Calculated properties

| formula | case | functional | remark | LDOS at EF (cation plane 7) [per eV per cation] | LDOS at EF (cation plane 8) [per eV per cation] |
|---|---|---|---|---|---|
| (001)-oriented polar orthorhombic Hf0.5Zr0.5O2 (space group Pca2_1) between short-circuited titanium-terminated TiN(111) electrodes | 8 cation planes thick, ordered alloy, rock-salt TiN strained to fit the film, abrupt single-domain model, polarization counted from cubic fluorite, with W in place of all the outermost cations and 1 O added for each outermost cation at its top interface, polarized toward the top interface, planes counted from the interface that the polarization points away from | r2SCAN+rVV10 | not checked against measurements | 0.045 | 0.75 |